Simulation summary

Within rMS-RPBEl, TaMoO5 (space group Pmma) is found to have an electronic density of states near the Fermi level (within about 0.4 eV) of 0.287 states/eV per atom.

Within r²SCAN, ZrNbCu2Sn4 (space group Cm) is found to have an electronic density of states near the Fermi level (within about 0.4 eV) of 0.309 states/eV per atom.

TiNbMoCu (space group Pmmm) was studied in LAK, where its electronic density of states near the Fermi level (within about 0.4 eV) equals 0.817 states/eV per atom.

Within PBEsol+U, Mg2GdAg (space group I4/mmm) (at 4.5 GPa) is found to have an electronic density of states near the Fermi level (within about 0.4 eV) of 0.434 states/eV per atom and a maximum spin magnetic moment on a single atom of 7.051 μB.

Sn4Si7C (space group Pm) (+1% isotropic strain within the (010) plane) was studied in GGA-PBEsol, where its electronic density of states near the Fermi level (within about 0.4 eV) equals 0.165 states/eV per atom, its energy difference ΔE with respect to the unstrained lattice equals 1.888 meV atom⁻¹ and its mean in-plane normal stress in the tension-positive convention equals 1.396 GPa.

NbWRu2Ni4Si10 (space group C2) was studied in r²SCAN, where its electronic density of states near the Fermi level (within about 0.4 eV) equals 0.247 states/eV per atom.

Au7Cu2In2 (space group Immm) (+3% isotropic strain within the (001) plane) was studied in vdW-DF2, where its electronic density of states near the Fermi level (within about 0.4 eV) equals 0.307 states/eV per atom.

Pt4Cu5Al3 (space group P3m1) was studied in r²SCAN, where its electronic density of states near the Fermi level (within about 0.4 eV) equals 0.318 states/eV per atom.

Within HSE, CeP5 (space group P2_1/m) is found to have an electronic density of states near the Fermi level (within about 0.4 eV) of 0.082 states/eV per atom, an electron spin polarization in an energy window around EF of -13.52 % and a maximum spin magnetic moment on a single atom of 0.935 μB.

WAg12 (space group Im-3) was studied in optB88-vdW, where its electronic density of states near the Fermi level (within about 0.4 eV) equals 0.527 states/eV per atom.

Within BEEF-vdW, Lu6P3As2Bi (space group C2/m) is found to have an electronic density of states near the Fermi level (within about 0.4 eV) of 0.137 states/eV per atom.

Within GGA-PBEsol, Ca2Cu6P5 (space group I4/mmm) (-0.8% isotropic strain within the (001) plane) is found to have an electronic density of states near the Fermi level (within about 0.4 eV) of 0.206 states/eV per atom, an energy difference ΔE with respect to the unstrained lattice of 1.219 meV atom⁻¹ and a mean in-plane normal stress in the tension-positive convention of -1.438 GPa.

BaCr2GaO8 (space group P-3) (ferromagnetic order) was studied in GGA-PBEsol, where its electronic density of states near the Fermi level (within about 0.4 eV) equals 0.501 states/eV per atom, its electron spin polarization in an energy window around EF equals 64.24 % and its maximum spin magnetic moment on a single atom equals 0.441 μB.

Zr3InN2 (space group P6_3/mmc) (at 8 GPa) was studied in TM, where its electronic density of states near the Fermi level (within about 0.4 eV) equals 0.471 states/eV per atom.

Cd2SSe (space group Fddd) was studied in GGA-PBEsol (remark: doubtful: it relaxed to a cell whose proportions differ from the given one's by over 8%), where its electronic density of states near the Fermi level (within about 0.4 eV) equals 0.265 states/eV per atom.

SbSe (space group P-3m1) (on the lattice of SbTe) was studied in rev-vdW-DF2, where its electronic density of states near the Fermi level (within about 0.4 eV) equals 0.276 states/eV per atom.

Within r²SCAN, Sn8Ge7Si (space group P3m1) ((11-20)-plane biaxial strain: +1.5%, cell clamped out of plane) is found to have an electronic density of states near the Fermi level (within about 0.4 eV) of 0.119 states/eV per atom, an energy difference ΔE with respect to the unstrained lattice of 4.747 meV atom⁻¹ and a mean in-plane normal stress in the tension-positive convention of 1.857 GPa.

Within GGA-PBEsol, CoNiSi4 (space group Pmmn) (-3% isotropic strain within the (100) plane) is found to have an electronic density of states near the Fermi level (within about 0.4 eV) of 0.195 states/eV per atom, an energy difference ΔE with respect to the unstrained lattice of 25.99 meV atom⁻¹ and a mean in-plane normal stress in the tension-positive convention of -11.87 GPa.

Within SCAN, Al8N2P4SbAs (space group Amm2) (-2.25% uniaxial strain along [001]) is found to have an electronic density of states near the Fermi level (within about 0.4 eV) of 0.040 states/eV per atom.

Within MGGAC, NpSn3 (space group P4/mmm) is found to have an electronic density of states near the Fermi level (within about 0.4 eV) of 0.487 states/eV per atom and a maximum spin magnetic moment on a single atom of 3.800 μB. Experimentally, NpSn3 (Pm-3m) has an ordered moment of 0.28 μB (for Np).

Within GGA-PBEsol, Hf3NbRh12 (space group Im-3m) is found to have an electronic density of states near the Fermi level (within about 0.4 eV) of 0.825 states/eV per atom.

Zn2PtO4 (space group Imma) (Imma-ordered, unlike-pair fraction 62%) was studied in EV93, where its electronic density of states near the Fermi level (within about 0.4 eV) equals 0.509 states/eV per atom.

Within BLYP, Pt2Pd8MgInGe2 (space group I4/mmm) (+3.6% isotropic strain within the (001) plane) is found to have an electronic density of states near the Fermi level (within about 0.4 eV) of 0.495 states/eV per atom.

MnFe6Al5 (space group Cmmm) ((001)-plane biaxial strain: -3%, cell clamped out of plane) was studied in GGA-PBEsol, where its electronic density of states near the Fermi level (within about 0.4 eV) equals 1.161 states/eV per atom, its electron spin polarization in an energy window around EF equals -3.45 %, its maximum spin magnetic moment on a single atom equals 1.482 μB, its energy difference ΔE with respect to the unstrained lattice equals 31.10 meV atom⁻¹ and its mean in-plane normal stress in the tension-positive convention equals -15.15 GPa.